CdBeTe2 [I-42d] was studied in r2SCAN and r2SCAN+rVV10, where its electronic part of the relative permittivity (ε_el) equals 7.36, its vibrational part of the static dielectric constant equals 2.55, its refr. index equals 2.71, its optical anisotropy Δn equals 0.088, its sub-bandgap reflectance equals 0.213 and its electronic polarizability volume equals 18.0 Å³ per formula unit.
La2ThS5 [Pnma] was studied in r2SCAN, where its volume per atom equals 24.4 Å3/atom.
monoclinic barium carbonate was studied in r2SCAN, where its P_sp equals 0.0 μC cm⁻².
Within r2SCAN, Cu2Ga2SeS3 [C2] (at 300 K) is found to have a median mean free path (MFP) of heat-conducting phonons of 180 nm, a median phonon group velocity (heat-carrying modes) of 2.8 km/s and a κ-weighted median phonon relaxation time of 58 ps.